formula; system; functional; remark; decadic logarithm of the maximum rate coefficient in s⁻¹ at 300 °C in 100 Pa of N₂
gas-phase reaction AlH2(MeCp) → AlH(MeCp) + H; -; a collision-limit estimate on ωB97M-V//PBE0-D3(BJ) with Lindemann falloff; not checked against measurements; -14.4
gas-phase reaction SiF3N(CH3)2 → SiF3NCH3 + CH3; -; a collision-limit estimate on ωB97M-V//PBE0-D3(BJ) with Lindemann falloff; not checked against measurements; -14.4
gas-phase reaction Ti(CH3CH(CH3)O)4 → Ti(CH3CH(CH3)O)3(CH3CHO) + CH3; -; a collision-limit estimate on r²SCAN-D4//PBE0-D3(BJ) with Lindemann falloff; not checked against measurements; -7.7
gas-phase reaction Al(C2H5)2(dmap) → Al(CH3NCH2CH(CH3)O)(C2H5)2 + CH3; dmap: 1-dimethylamino-2-propoxide; a collision-limit estimate on r²SCAN-D4//PBE0-D3(BJ) with Lindemann falloff; not checked against measurements; -5.0